Simulation summary

With HSE06-D3(BJ)//r²SCAN+rVV10, we obtain for the reaction O-Zr(C5H5)(NMe2)2* + O3 → O-Zr(C5H5)(NMe2)(NMeCH2-OOOH)* (oxidant's insertion; following O-H* + ZrCp(NMe2)3 → O-Zr(C5H5)(NMe2)2* + HNMe2; the grafted Zr is bonded to one O of the surface) on α-cristobalite SiO₂(101) with single silanols (one OH per surface Si) at 4.9 per nm² (lateral cell area of 1.63 nm²) (remark: not checked against measurements; an electron probably moves on adsorption; the surface has already gained unpaired spins) a binding energy before reaction (negative if bound) of -0.82 eV.

With HSE06-D3(BJ)//r²SCAN+rVV10 with a ωB97M-V cluster correction, we obtain for the etch step Cl2(g) → Cl (held as an anion, near the surface but with no covalent bond to it) + Cl (on the site's own Si and its neighbour Si), with the surface's Si-Si (the named bond) parted (the first reaction of Cl2 near the Si-Si dimer bond of (*Ge)(*Si)(*SiCl)SiCl; Ge in place of one of the site's Si neighbours) on Si(100)-(2×1):Cl with one Cl on each dimer atom (A = 1.18 nm² per surface cell) (remark: not checked against measurements) an initial-state adsorption energy E_ads (negative values indicate binding) of -0.18 eV and an energy of reaction, separated reactants to product of 0.09 eV.